Computed values

Sc3In5TaO14 (P321); DFT (r2SCAN); ρ: 6.15 g/cm3; energy relative to competing phases: 303 meV per atom; atomisation energy per atom: 5.48 eV atom⁻¹; N(E<sub>F</sub>): 0.04 per eV per atom
Sc<sub>5</sub>Ni<sub>2</sub>Bi (#140); DFT (r2SCAN); ρ: 5.53 g/cm3; energy relative to competing phases: 18 meV per atom; atomisation energy per atom: 4.44 eV atom⁻¹; N(E<sub>F</sub>): 0.88 per eV per atom
AlSiTe<sub>3</sub> (#148); DFT (r2SCAN); ρ: 4.78 g/cm3; energy relative to competing phases: 8 meV per atom; atomisation energy per atom: 3.35 eV atom⁻¹
Li<sub>5</sub>GaF<sub>8</sub> (#65); DFT (r2SCAN); ρ: 3.12 g/cm3; energy relative to competing phases: 41 meV per atom; atomisation energy per atom: 4.35 eV atom⁻¹